r2SCAN+rVV10 gives a free-standing (111) film of 5 cation layers cut from polar orthorhombic (Pca21) HfO2 (polar axis c, at -3% biaxial strain, bare, faces named by its polarization as cut) (remark: not checked against measurements; the film left that phase as it relaxed, and what it became depends on the search) an average M–O_3c bond length on the positive polar face of 2.18 Å, an average q_Bader of O bound to 3 cations (P+ face) of -1.34 e, an average M–O_4c bond length on the positive polar face of 2.17 Å and an average q_Bader of O bound to 4 cations (P+ face) of -1.34 e.
r2SCAN+rVV10 gives a free-standing Hf₀.₅Zr₀.₅O₂ slab (parent phase: polar orthorhombic Pca21, orientation: (111), cation layers: 5) (polar axis [001], Hf planes alternating with Zr planes, O → 2 F substitution at a coverage of 4 per 45 Å² on each surface) (remark: not checked against measurements) an average M–O_3c bond length on the positive polar face of 2.08 Å, an average q_Bader of O bound to 3 cations (P+ face) of -1.28 e, an average M–O_4c bond length on the positive polar face of 2.21 Å and an average q_Bader of O bound to 4 cations (P+ face) of -1.33 e.